Calculations on cadmium-site vanadium in Cd₂OS (space group I4̄2d) with the study of a defect in HSE06 (with r2SCAN's lattice and size correction) yield a defect's deepest level by HSE06, from the nearer band edge of 0.38 eV. Calculations on a Sb_Be center in Be₂Ge₂As₃P (space group C2) with the study of a defect in HSE06 (with r2SCAN's lattice and size correction) yield a defect's deepest level by HSE06, from the nearer band edge of 0.54 eV. With the study of a defect in HSE06 (with r2SCAN+rVV10's lattice and size correction), we obtain for interstitial Al in 2H-WS2 (space group P63/mmc) a defect's deepest level by HSE06, from the nearer band edge of 0.40 eV. With a hydrogen-like model (on r2SCAN's band mass), we obtain for a La_Ca center in orthorhombic inverse perovskite Ca₃GeO (space group Pnma) (remark: a hydrogen-like estimate) a defect's deepest level by HSE06, from the nearer band edge of 0.00 eV and a La's donor level below the conduction-band bottom, by HSE06 of 0.00 eV. With a hydrogen-like model (on r2SCAN+rVV10's band mass), we obtain for a Ge_Al center in CdAlSbS (space group R3m) (remark: a hydrogen-like estimate) a defect's deepest level by HSE06, from the nearer band edge of 0.02 eV and a Ge's donor level below the conduction-band bottom, by HSE06 of 0.02 eV. With the study of a defect in HSE06 (with r2SCAN+rVV10's lattice and size correction), we obtain for an Asᵢ center in SbAsSe₃ (space group Pnma) a defect's deepest level by HSE06, from the nearer band edge of 0.36 eV. With the study of a defect in HSE06 (with r2SCAN's lattice and size correction), we obtain for La on Sr's site in Sr6Nb2O11 (space group P1) a defect's deepest level by HSE06, from the nearer band edge of 0.77 eV and a dopant donor level below the conduction-band bottom, by HSE06 of 0.77 eV. Calculations on a La_Ba center in brownmillerite barium indium oxide with a hydrogen-like model (on r2SCAN's band mass) (remark: a hydrogen-like estimate) yield a defect's deepest level by HSE06, from the nearer band edge of 0.02 eV and a La's donor level below the conduction-band bottom, by HSE06 of 0.02 eV.